First-principles data

BaSe2S (P-421m), -3% uniaxial strain along [100] | mBEEF | energy relative to the unstrained cell 2.044 meV/atom | uniaxial stress, positive in tension -0.731 GPa
beta-tellurium trioxide, +2.4% biaxial strain in the (0001) plane | r2SCAN | energy relative to the unstrained cell 5.452 meV/atom | mean in-plane stress, positive in tension 3.482 GPa
L10 CoPt (P4/mmm), -2% uniaxial strain along [001] | SevenNet-l3i5 (machine-learned potential) | energy relative to the unstrained cell 2.759 meV/atom | uniaxial stress, positive in tension -3.175 GPa
cubic zinc peroxide, +1% biaxial strain in the (110) plane, other dimensions held | PET-OMat-S+D3(BJ) (machine-learned potential) | energy relative to the unstrained cell 1.975 meV/atom | mean in-plane stress, positive in tension 3.139 GPa
tetragonal lanthanum tantalate (I41/a), +2.4% biaxial strain in the (001) plane | SCAN+rVV10 | energy relative to the unstrained cell 11.54 meV/atom | mean in-plane stress, positive in tension 5.529 GPa
SrZnC2O6 (R-3), +1.5% biaxial strain in the (10-10) plane | SevenNet-l3i5+D3(BJ) (machine-learned potential) | energy relative to the unstrained cell 1.823 meV/atom | mean in-plane stress, positive in tension 1.639 GPa
LiZnPO4 (I-4), +0.5% uniaxial strain along [100] | optB88-vdW+U | energy relative to the unstrained cell 0.015 meV/atom | uniaxial stress, positive in tension 0.291 GPa
rhombohedral manganese (R-3m), -2% biaxial strain in the (0001) plane | PET-OMAD-S (machine-learned potential) | energy relative to the unstrained cell 15.07 meV/atom | mean in-plane stress, positive in tension -11.17 GPa
cubic AlRu2Si (Fm-3m), -0.5% uniaxial strain along [110] | PET-OMat-S (machine-learned potential) | energy relative to the unstrained cell 0.281 meV/atom | uniaxial stress, positive in tension -1.390 GPa
InS (Pnnm), -0.5% biaxial strain in the (001) plane | vdW-DF2 | energy relative to the unstrained cell 0.363 meV/atom | mean in-plane stress, positive in tension -0.337 GPa
rocksaline MoMgN2, -4.5% biaxial strain in the (10-10) plane | optB88-vdW | energy relative to the unstrained cell 78.74 meV/atom | mean in-plane stress, positive in tension -30.51 GPa
SnSi7 (R3), +3% biaxial strain in the (0001) plane | MACE-MPA-0 (machine-learned potential) | energy relative to the unstrained cell 13.78 meV/atom | mean in-plane stress, positive in tension 3.545 GPa